First-principles data

Formula  Case  Functional  Remark  Energy of formation from Rh(s), HF(g), PH3(g) and H2(g) [eV]  Shift in adsorption energy vs. the clean surface (positive if weaker) [eV]
Rh(PF3) adsorbed on the P-precovered (7.9 nm⁻²), Al/Rh-terminated RhAl(110) surface  in-plane cell area 1.01 nm²  RPBE//rev-vdW-DF2  the same calculation in rev-vdW-DF2 missed its lab check on clean surfaces; the surface itself rearranges; the layer rearranges into a lower form than its reference; the search may have missed a lower arrangement of the layer  -1.86  -0.34